Computed values

r2SCAN+rVV10 gives NaLiTe (Pnma) a vibrational free energy (50 K) of 31 meV/atom, a vibrational free energy (100 K) of 26 meV/atom, a vibrational free energy (200 K) of 6 meV/atom, a vibrational free energy (298 K) of -26 meV/atom, a vibrational free energy (600 K) of -165 meV/atom and a vibrational free energy (1000 K) of -408 meV/atom.
r2SCAN+rVV10 predicts that Al4SbAs3 (P-43m) has a vibrational free energy (50 K) of 42 meV/atom, a vibrational free energy (100 K) of 39 meV/atom, a vibrational free energy (200 K) of 24 meV/atom, a vibrational free energy (298 K) of 0.0 meV/atom, a vibrational free energy (600 K) of -117 meV/atom and a vibrational free energy (1000 K) of -329 meV/atom.
r²SCAN predicts that AgCo5S8 (F-43m) has a vibrational free energy (50 K) of 48 meV/atom, a vibrational free energy (100 K) of 46 meV/atom, a vibrational free energy (200 K) of 35 meV/atom, a vibrational free energy (298 K) of 15 meV/atom, a vibrational free energy (600 K) of -87 meV/atom and a vibrational free energy (1000 K) of -280 meV/atom.
r2SCAN+rVV10 gives GeTeSe (Immm) a vibrational free energy (50 K) of 23 meV/atom, a vibrational free energy (100 K) of 16 meV/atom, a vibrational free energy (200 K) of -11 meV/atom, a vibrational free energy (298 K) of -50 meV/atom, a vibrational free energy (600 K) of -211 meV/atom and a vibrational free energy (1000 K) of -485 meV/atom.
r²SCAN predicts that huntite-type GdAl3(BO3)4 has a vibrational free energy (50 K) of 108 meV/atom, a vibrational free energy (100 K) of 108 meV/atom, a vibrational free energy (200 K) of 103 meV/atom, a vibrational free energy (298 K) of 93 meV/atom, a vibrational free energy (600 K) of 36 meV/atom and a vibrational free energy (1000 K) of -90 meV/atom.
r²SCAN gives monoclinic Li6PS5I a vibrational free energy (50 K) of 49 meV/atom, a vibrational free energy (100 K) of 46 meV/atom, a vibrational free energy (200 K) of 32 meV/atom, a vibrational free energy (298 K) of 9 meV/atom, a vibrational free energy (600 K) of -100 meV/atom and a vibrational free energy (1000 K) of -302 meV/atom.
r²SCAN predicts that NaIO2F2 (Cmcm) has a vibrational free energy (50 K) of 53 meV/atom, a vibrational free energy (100 K) of 49 meV/atom, a vibrational free energy (200 K) of 34 meV/atom, a vibrational free energy (298 K) of 10 meV/atom, a vibrational free energy (600 K) of -102 meV/atom and a vibrational free energy (1000 K) of -308 meV/atom.
r²SCAN predicts that BiZn2ScO6 (R3) has a vibrational free energy (50 K) of 60 meV/atom, a vibrational free energy (100 K) of 58 meV/atom, a vibrational free energy (200 K) of 48 meV/atom, a vibrational free energy (298 K) of 30 meV/atom, a vibrational free energy (600 K) of -62 meV/atom and a vibrational free energy (1000 K) of -241 meV/atom.
r²SCAN predicts that NaLiNb2O4 (P-3m1) has a vibrational free energy (50 K) of 70 meV/atom, a vibrational free energy (100 K) of 69 meV/atom, a vibrational free energy (200 K) of 64 meV/atom, a vibrational free energy (298 K) of 52 meV/atom, a vibrational free energy (600 K) of -22 meV/atom and a vibrational free energy (1000 K) of -175 meV/atom.
r2SCAN+rVV10 predicts that CaMg2SbAs (P3m1) has a vibrational free energy (50 K) of 32 meV/atom, a vibrational free energy (100 K) of 28 meV/atom, a vibrational free energy (200 K) of 10 meV/atom, a vibrational free energy (298 K) of -19 meV/atom, a vibrational free energy (600 K) of -151 meV/atom and a vibrational free energy (1000 K) of -385 meV/atom.
r²SCAN predicts that CaIr2O6 (Pnma) has a vibrational free energy (50 K) of 67 meV/atom, a vibrational free energy (100 K) of 66 meV/atom, a vibrational free energy (200 K) of 58 meV/atom, a vibrational free energy (298 K) of 42 meV/atom, a vibrational free energy (600 K) of -41 meV/atom and a vibrational free energy (1000 K) of -206 meV/atom.
r²SCAN gives D023 MnPd3 (I4/mmm) a vibrational free energy (50 K) of 27 meV/atom, a vibrational free energy (100 K) of 23 meV/atom, a vibrational free energy (200 K) of 2 meV/atom, a vibrational free energy (298 K) of -29 meV/atom, a vibrational free energy (600 K) of -170 meV/atom and a vibrational free energy (1000 K) of -416 meV/atom.
r²SCAN predicts that Ba2Ta2TeO10 (Pbca) has a vibrational free energy (50 K) of 65 meV/atom, a vibrational free energy (100 K) of 63 meV/atom, a vibrational free energy (200 K) of 52 meV/atom, a vibrational free energy (298 K) of 33 meV/atom, a vibrational free energy (600 K) of -62 meV/atom and a vibrational free energy (1000 K) of -242 meV/atom.
r2SCAN+rVV10 predicts that WSeS (P-3m1) has a vibrational free energy (50 K) of 44 meV/atom, a vibrational free energy (100 K) of 41 meV/atom, a vibrational free energy (200 K) of 28 meV/atom, a vibrational free energy (298 K) of 5 meV/atom, a vibrational free energy (600 K) of -105 meV/atom and a vibrational free energy (1000 K) of -310 meV/atom.
r²SCAN predicts that MgZn3Se4 (I-42m) has a vibrational free energy (50 K) of 30 meV/atom, a vibrational free energy (100 K) of 25 meV/atom, a vibrational free energy (200 K) of 5 meV/atom, a vibrational free energy (298 K) of -27 meV/atom, a vibrational free energy (600 K) of -166 meV/atom and a vibrational free energy (1000 K) of -410 meV/atom.
r²SCAN predicts that Ag2MgSiS4 (I-4) has a vibrational free energy (50 K) of 41 meV/atom, a vibrational free energy (100 K) of 36 meV/atom, a vibrational free energy (200 K) of 17 meV/atom, a vibrational free energy (298 K) of -12 meV/atom, a vibrational free energy (600 K) of -140 meV/atom and a vibrational free energy (1000 K) of -369 meV/atom.
r²SCAN gives Na3SbS3 (P213) a vibrational free energy (50 K) of 28 meV/atom, a vibrational free energy (100 K) of 24 meV/atom, a vibrational free energy (200 K) of 2 meV/atom, a vibrational free energy (298 K) of -31 meV/atom, a vibrational free energy (600 K) of -173 meV/atom and a vibrational free energy (1000 K) of -422 meV/atom.
r²SCAN gives GaP3O9 (P21/c) a vibrational free energy (50 K) of 102 meV/atom, a vibrational free energy (100 K) of 100 meV/atom, a vibrational free energy (200 K) of 94 meV/atom, a vibrational free energy (298 K) of 82 meV/atom, a vibrational free energy (600 K) of 14 meV/atom and a vibrational free energy (1000 K) of -125 meV/atom.
r²SCAN predicts that ScNbO4 (Pnc2) has a vibrational free energy (50 K) of 71 meV/atom, a vibrational free energy (100 K) of 70 meV/atom, a vibrational free energy (200 K) of 63 meV/atom, a vibrational free energy (298 K) of 48 meV/atom, a vibrational free energy (600 K) of -30 meV/atom and a vibrational free energy (1000 K) of -189 meV/atom.
r²SCAN gives PrBS3 (Pna21) a vibrational free energy (50 K) of 55 meV/atom, a vibrational free energy (100 K) of 52 meV/atom, a vibrational free energy (200 K) of 37 meV/atom, a vibrational free energy (298 K) of 14 meV/atom, a vibrational free energy (600 K) of -95 meV/atom and a vibrational free energy (1000 K) of -296 meV/atom.
r2SCAN+U gives Sr4MnTiO8 (Cmmm) a vibrational free energy (50 K) of 58 meV/atom, a vibrational free energy (100 K) of 57 meV/atom, a vibrational free energy (200 K) of 47 meV/atom, a vibrational free energy (298 K) of 28 meV/atom, a vibrational free energy (600 K) of -65 meV/atom and a vibrational free energy (1000 K) of -245 meV/atom.
r²SCAN gives TiGeSi (C2/c) a vibrational free energy (50 K) of 43 meV/atom, a vibrational free energy (100 K) of 41 meV/atom, a vibrational free energy (200 K) of 29 meV/atom, a vibrational free energy (298 K) of 7 meV/atom, a vibrational free energy (600 K) of -100 meV/atom and a vibrational free energy (1000 K) of -302 meV/atom.
r²SCAN predicts that AgPd(SO4)2 (C2/m) has a vibrational free energy (50 K) of 85 meV/atom, a vibrational free energy (100 K) of 82 meV/atom, a vibrational free energy (200 K) of 71 meV/atom, a vibrational free energy (298 K) of 54 meV/atom, a vibrational free energy (600 K) of -33 meV/atom and a vibrational free energy (1000 K) of -200 meV/atom.
r2SCAN+rVV10 gives MgCdZn2Se4 (I-42m) a vibrational free energy (50 K) of 28 meV/atom, a vibrational free energy (100 K) of 23 meV/atom, a vibrational free energy (200 K) of 1 meV/atom, a vibrational free energy (298 K) of -32 meV/atom, a vibrational free energy (600 K) of -176 meV/atom and a vibrational free energy (1000 K) of -427 meV/atom.
r²SCAN gives Cd2P3I (C2/c) a vibrational free energy (50 K) of 35 meV/atom, a vibrational free energy (100 K) of 30 meV/atom, a vibrational free energy (200 K) of 8 meV/atom, a vibrational free energy (298 K) of -24 meV/atom, a vibrational free energy (600 K) of -163 meV/atom and a vibrational free energy (1000 K) of -407 meV/atom.
r²SCAN gives MgTeO4 (P21/c) a vibrational free energy (50 K) of 77 meV/atom, a vibrational free energy (100 K) of 76 meV/atom, a vibrational free energy (200 K) of 70 meV/atom, a vibrational free energy (298 K) of 58 meV/atom, a vibrational free energy (600 K) of -15 meV/atom and a vibrational free energy (1000 K) of -166 meV/atom.
r²SCAN gives V6Si5 (Ibam) a vibrational free energy (50 K) of 54 meV/atom, a vibrational free energy (100 K) of 53 meV/atom, a vibrational free energy (200 K) of 45 meV/atom, a vibrational free energy (298 K) of 28 meV/atom, a vibrational free energy (600 K) of -63 meV/atom and a vibrational free energy (1000 K) of -240 meV/atom.
r²SCAN predicts that Ca3SF3 (R-3) has a vibrational free energy (50 K) of 41 meV/atom, a vibrational free energy (100 K) of 39 meV/atom, a vibrational free energy (200 K) of 27 meV/atom, a vibrational free energy (298 K) of 5 meV/atom, a vibrational free energy (600 K) of -105 meV/atom and a vibrational free energy (1000 K) of -309 meV/atom.
r2SCAN+U predicts that ScTi2VO6 (P1) has a vibrational free energy (50 K) of 69 meV/atom, a vibrational free energy (100 K) of 68 meV/atom, a vibrational free energy (200 K) of 62 meV/atom, a vibrational free energy (298 K) of 49 meV/atom, a vibrational free energy (600 K) of -28 meV/atom and a vibrational free energy (1000 K) of -185 meV/atom.
r²SCAN predicts that Y4C7 (P21/c) has a vibrational free energy (50 K) of 84 meV/atom, a vibrational free energy (100 K) of 82 meV/atom, a vibrational free energy (200 K) of 73 meV/atom, a vibrational free energy (298 K) of 57 meV/atom, a vibrational free energy (600 K) of -26 meV/atom and a vibrational free energy (1000 K) of -189 meV/atom.
r²SCAN predicts that Cs2Ba2(CO3)3 (I213) has a vibrational free energy (50 K) of 85 meV/atom, a vibrational free energy (100 K) of 81 meV/atom, a vibrational free energy (200 K) of 65 meV/atom, a vibrational free energy (298 K) of 40 meV/atom, a vibrational free energy (600 K) of -66 meV/atom and a vibrational free energy (1000 K) of -259 meV/atom.
r²SCAN predicts that ZrS2 (P21/m) has a vibrational free energy (50 K) of 42 meV/atom, a vibrational free energy (100 K) of 40 meV/atom, a vibrational free energy (200 K) of 26 meV/atom, a vibrational free energy (298 K) of 3 meV/atom, a vibrational free energy (600 K) of -108 meV/atom and a vibrational free energy (1000 K) of -315 meV/atom.